Computed values

- Zr2Pd9Al (P4/mmm, #123), neutral Al antisite on the Zr site (Al_Zr), 24-atom cell, from the pure elements: SevenNet-0 (machine-learned potential) defect formation enthalpy ΔHf 0.77 eV
- Sc2Pd3Al (P-3m1), (10-10) surface, 7.8 Å film: HSE06 density of states within about 0.2 eV of the Fermi energy 0.486 states/eV per atom
- ordered AlP0.4As0.4Sb0.2 (11-20) surface (R3m, #160), 8.0 Å film: r2SCAN surface energy σ 0.77 J m-2
- Ir4Cu3Pd (C222, #21): PET-OMat-S (machine-learned potential) bulk modulus 240 GPa
- Ba2LaTaO6 (R-3), Y substituting for Ba, 1 in 8: PET-OMAD-S+D3(BJ) (machine-learned potential) energy of substitution -0.52 eV
- Pt3SSe3Te2 (010) surface (Cm, #8), 3.9 Å film: PBEsol electron affinity χ 4.56 eV
- D03 Fe3Ga, Ge replacing Fe (Ge_Fe) (next to 8 Fe), 8.33% Ge: PBEsol density of states within about 0.4 eV of the Fermi energy 1.102 states/eV per atom, spin polarization near the Fermi level -21.69 %, net spin magnetic moment per cell 18.61 Bohr magnetons, largest local spin magnetic moment μ_spin 2.521 Bohr magnetons
- ordered Si0.5Ge0.5C (Pmn21, #31): HSE06 hole eff. mass (directional harmonic avg.) 0.595 m₀, ΔH_mix relative to SiC (P42/mnm) and GeC (P42/mnm) 17.66 meV/atom
- Y2InP (11-20) surface (R-3m, #166), 5.8 Å film: HSE06 (remark: doubtful: it includes the strain energy of another functional's geometry) surface energy σ 1.22 J m-2
- SrHfV2O8 (P-3m1, #164): LDA calculated largest gap near EF 3.037 eV, calculated highest occupied to lowest unoccupied eigenvalue gap 3.037 eV
- Zr6BiSb (Pm-3, #200), neutral Sb monovacancy (V_Sb), 32-atom cell: MVS density of states within about 0.4 eV of the Fermi energy 1.214 states/eV per atom
- Rb2SiH5F (I4mm), (100) surface, 11.4 Å film: HSE06 electron affinity χ 1.33 eV